Computed values

Formula & Symmetry & Functional & Formation energy from the elements [eV/atom] \\
\hline
Au2Ti3Ta & No. 38 & MS-PBEl & -0.33 \\
TiZr2TaN4 & No. 25 & HSE & -1.60 \\
CuNiRuNb & No. 47 & r²SCAN & -0.17 \\
Sn3Cu2Sc3 & No. 189 & GGA-PBEsol & -0.52 \\